{"compound": "MoSeS", "space_group": "Pmma", "method": "DFT-r2SCAN", "bulk modulus K [GPa]": 38}
{"compound": "Al2Ge5O13", "space_group": "P-1", "method": "r2SCAN+rVV10", "bulk modulus K [GPa]": 248}
{"compound": "Na6TiO4(O2)2", "space_group": "P2_1/m", "method": "DFT-r2SCAN", "bulk modulus K [GPa]": 36}
{"compound": "Tl3ZnCl5", "space_group": "I4/mcm", "method": "r2SCAN+rVV10", "bulk modulus K [GPa]": 24}
{"compound": "CsNbTe3", "space_group": "C222_1", "method": "r2SCAN+rVV10", "bulk modulus K [GPa]": 22}
{"compound": "TiNi3Al2", "space_group": "P-3m1", "method": "DFT-r2SCAN", "bulk modulus K [GPa]": 179}
{"compound": "MnRhB2", "space_group": "Amm2", "method": "DFT-r2SCAN", "bulk modulus K [GPa]": 236}
{"compound": "LiSn2O3(OH)3", "space_group": "Cm", "method": "r2SCAN+rVV10", "bulk modulus K [GPa]": 86}
{"compound": "Nb6O", "space_group": "Fddd", "method": "DFT-r2SCAN", "bulk modulus K [GPa]": 198}
{"compound": "NbVO4", "space_group": "Cmmm", "method": "DFT-r2SCAN", "bulk modulus K [GPa]": 221}
{"compound": "KTi5O4Te2", "space_group": "P4/mmm", "method": "DFT-PBEsol", "bulk modulus K [GPa]": 72}
{"compound": "PbTeO3", "space_group": "P41", "method": "DFT-r2SCAN", "bulk modulus K [GPa]": 36}
{"compound": "Zn2SnGeN4", "space_group": "Pmn2_1", "method": "DFT-r2SCAN", "bulk modulus K [GPa]": 169}
{"compound": "HgSn7S8", "space_group": "Pmc2_1", "method": "r2SCAN+rVV10", "bulk modulus K [GPa]": 29}
{"compound": "Ni2Cu3Al3", "space_group": "R-3m", "method": "DFT-r2SCAN", "bulk modulus K [GPa]": 162}
{"compound": "In9Ga4BiP12", "space_group": "R3", "method": "DFT-r2SCAN", "bulk modulus K [GPa]": 69}